{"formula": "monoclinic HfO2", "sg": "P21/c", "case": "S on O's site next to Ti on Hf's site, charge +2, on the O site with 3 Hf at 2.04 to 2.14 Å, atom: S with 1 O at 1.68 Å, 1 Ti at 2.33 Å and 5 Hf at 2.71 to 3.33 Å, part of the defect", "xc": "PBEsol ΔSCF on r2SCAN geometries", "remark": "such values missed their lab check, which had only other elements", "S 2p core-level binding energy shift relative to substitutional S on the O site in charge state 0 [eV]": 2.92}